[DFT-r2SCAN] monoclinic NaGeO(AsO4) (C2/c): ω_max = 937 cm⁻¹, average phonon wavenumber = 404 cm⁻¹, Debye temperature from the first moment of the phonon density of states = 774 K, maximum phonon gap = 122 cm⁻¹, zero-point energy (ZPE) = 75.1 meV/atom, heat capacity per unit mass at constant volume and 298 K = 0.577 J/g·K